Formula; Space group; System; Theory; Remark; Result
La_Ta in the TaN(001)/a-SiO2/TaN(001) stack with 4.0 excess O per nm²; -; electrode surface layer at interface 1, local coordination 5×N + 1×O, areal concentration 8.0×10¹³ cm⁻²; HSE06; "one site in one model; includes another atom's leaving its site; a hybrid's energy for a metal is a doubtful reference; not checked against measurements"; formation energy at the electrode's Fermi level (against double hcp La and bcc Ta) -2.67 eV
amorphous indium gallium zinc oxide with an atomic ratio of In:Ga:Zn = 3:1:1; -; In atom (bonded to 6 O at 2.12 to 2.34 Å), non-defective cell, melt-quench realization 5; r2SCAN; "such values missed their lab check, which had only other elements; a learned potential made the glass"; "quadrupole coupling C_Q of ¹¹⁵In -110 MHz; field-gradient asymmetry η 0.20"
PH3* → PH2* + H* on Cu(111); -; -; optB88-vdW//rev-vdW-DF2; the same calculation in rev-vdW-DF2 missed its lab check; "activation barrier from the adsorbed reactant 0.71 eV; energy of the transition state relative to the gas-phase reactant -0.07 eV"
wurtzite AlN; -; Ca substituting for Al paired with interstitial H, charge +1, spin 1/2, about C1 symmetry, nucleus: Al with 4 N at 1.85 to 1.94 Å, 1.94 Å from the atom with the most spin; HSE06; -; "quadrupole coupling eQVzz/h of ²⁷Al 9.42 MHz; field-gradient asymmetry η 0.43; net spin on the atom (in its Voronoi cell) -0.001 electrons; net s spin on the atom (in its PAW sphere) -0.003 electrons; net p spin on the atom (in its PAW sphere) -0.005 electrons; net d spin on the atom (in its PAW sphere) 0.003 electrons"
MeOH adsorbed on β-Si3N4(0001) with 6.0 Cl and 6.0 NH per nm²; -; coverage 0.67 per nm², intact; HSE06-D3//r2SCAN+rVV10; not checked against measurements; adsorption energy (negative if bound) -0.23 eV
Al/Cu-terminated η2-CuAl(001) (axes b < c < a) with adsorbed cyclo[CCCHCHCH]; -; -; r2SCAN+rVV10//rev-vdW-DF2; the same calculation in rev-vdW-DF2 missed its lab check; formation energy (against CH4(g) and H2(g)) 6.45 eV
post-reactive complex for W(CH3)Cl4 + Al(CH3)3 → W(CH3)2Cl3 + Al(CH3)2Cl (ligand exchange, gas phase); -; S = 1/2; PBE0-D3(BJ)//ωB97X-D3(BJ); "not checked against measurements; strong spin-orbit coupling is left out"; enthalpy at 298 K relative to the separated reactants -129.5 kJ/mol
baddeleyite (ZrO2); -; Bi substituting for Zr, charge 0, spin 1/2, about C1 symmetry, nucleus: Bi with 7 O at 2.13 to 2.43 Å, part of the defect and with the most spin; PBEsol on HSE06 geometries; this charge is never the stable one; net spin on the atom (in its Voronoi cell) 0.201 electrons
the reactant complex of the gas-phase protolysis CuCl + CH3CH2OH → Cu(CH3CH2O) + HCl; -; singlet; ωB97X-D3(BJ); -; "Cu-Cl distance (bond that the reaction breaks) 2.09 Å; Cu-Cl Mayer bond order (bond that the reaction breaks) 0.96; H-O distance (bond that the reaction breaks) 0.96 Å; H-O Mayer bond order (bond that the reaction breaks) 0.95; Cu-O distance (bond that the reaction forms) 1.96 Å; Cu-O Mayer bond order (bond that the reaction forms) 0.35"
zircon-type HfSiO4; -; Au substituting for Hf, growth conditions chosen to minimise the dopant's formation energy, chemical potentials of 0 eV (Au) and -9.45 eV (Hf) referenced to the elements; r2SCAN with HSE06 band edges; not checked against measurements; "formation energy with Fermi level at valence band top (charge -3) 15.43 eV; formation energy with Fermi level in mid gap 3.28 eV"
Mo(110), with half a layer of O in threefold hollows (2×1), then modified (added F: 3.6 per nm²); -; recoil ejection of F from the surface, kick along the outward normal to the F atom, which has 3 F-Mo bonds to the surface and is outermost, 1.12 nm² cell at 0 K; r2SCAN molecular dynamics; "this method missed its lab check on differences between elements' cohesive energies; from the kinematics of one elastic head-on hit from behind, so not a sputtering threshold"; "minimum He ion energy to give the threshold recoil 8.92 eV; minimum Ne ion energy to give the threshold recoil 5.13 eV; minimum Ar ion energy to give the threshold recoil 5.87 eV; minimum Kr ion energy to give the threshold recoil 8.51 eV; minimum Xe ion energy to give the threshold recoil 11.6 eV; minimum electron energy to give the threshold recoil 42.6 keV"
monoclinic HfO2; P21/c; C on O's site next to La on Hf's site, charge 0, at a 4-fold site of O, C1 symmetry; RPBE at r2SCAN's lattice; -; bond length C-O (at the defect) 1.419 Å
hydrogen-terminated Si0.5Ge0.5 (100) in the 2×1 reconstruction with singly capped dimer atoms; -; one impact of a neutral 25 eV Ar atom, perpendicular incidence, target point 0.1 Å from the highest Si, line 0.50 Å from H lying 1.4 Å above the top and 0.10 Å from Si lying at the top, substrate at 0 K, depth zero at the host's highest atom and negative above it; r2SCAN molecular dynamics; one trajectory, not a mean; "gain in potential energy (at 33.4 fs) 11.60 eV; gain in potential energy (at 67.3 fs) 13.07 eV; gain in potential energy (at 143.3 fs) 18.62 eV; gain in potential energy (at 212.4 fs) 16.99 eV; gain in potential energy (at 329.6 fs) 14.04 eV; gain in potential energy (at 405.4 fs) 12.40 eV"
atomic selenium (one atom) on free-standing pristine ML 1H-WSe2; -; -; RPBE-D3(0) on r2SCAN+rVV10 geometries; "r2SCAN+rVV10 missed the one such barrier measured; bonds of the sheet break open; new bonds form within the sheet; the top is a crossing of two spin states, not a saddle; changing places with one of the sheet's atoms may be far easier; partly strain, at r2SCAN+rVV10's lattice constant"; energy relative to the free atom (at the transition state for passing through) 4.42 eV
monoclinic Ga2O3; -; F substituting for O paired with Li substituting for Ga, charge +2, spin 3/2, on the Ga site with 4 O at a mean 1.84 Å and the O site with 4 Ga at a mean 2.01 Å, about Cs symmetry, nucleus: Li with 1 F at 1.79 Å and 3 O at 1.88 to 1.89 Å, part of the defect, 1.88 Å from the atom with the most spin; HSE06; the ground state is unsure; "isotropic ⁷Li hyperfine coupling a -3.86 MHz; axial ⁷Li hyperfine coupling b (A∥ = a + 2b) -0.82 MHz; quadrupole coupling eQVzz/h of ⁷Li -0.06 MHz; net spin on the atom (in its Voronoi cell) -0.005 electrons; net s spin on the atom (in its PAW sphere) -0.001 electrons; net p spin on the atom (in its PAW sphere) -0.003 electrons"
ZrHfO4; Pc; Ti substituting for Hf, spin magnetic moments of 0 and 1 μB in charge states 0 and -1, respectively; DD-r2SCAN; such values missed their lab check; "vertical emission energy if radiative (electron capture at charge 0) 1.20 eV; vertical photoionization energy (electron release from charge -1) 3.46 eV"